First-principles data

Compound	Space group	System	Theory	Remark	Specific surface energy [J m-2]
BiTe	Fm3̄m, no. 225	(210)-oriented surface	r2SCAN+rVV10	-	0.30
B2 HfPt	Pm-3m	(110) surface	DFT (r2SCAN)	-	1.47
Bi2W2O9	Pbcn	(110) surface	DFT (r2SCAN)	perhaps lowered by a distortion	0.63
NiPtO3	R3c	(01-12) surface	r2SCAN+U	may be polar	1.63
half-Heusler ScPdBi	-	(210)-oriented surface	DFT (r2SCAN)	-	1.19
RbSnF3	Pnma	(102) surface	DFT (r2SCAN)	-	0.20
PbBi2O4	R-3m	(11-20) surface	r2SCAN+rVV10	perhaps lowered by a distortion	0.19
KSbTe	P21/m	(001) surface	r2SCAN+rVV10	-	0.16
FeTlAlH₆	C2/m, no. 12	(010)-oriented surface, spin polarisation off	r2SCAN+rVV10	-	0.19
CoSc₆N₄	I4/mmm, no. 139	(001)-oriented surface	DFT (r2SCAN)	-	1.27
WB2S4	P3	(0001) surface	r2SCAN+rVV10	-	0.14
Li₂Zn₃GeP₄	P4̄2m, no. 111	(101)-oriented surface	DFT (r2SCAN)	-	0.77